{"formula": "F₆Hg₂Re", "sg": "Cmmm", "xc": "r²SCAN+rVV10", "N(EF) [per eV per atom]": 0.15}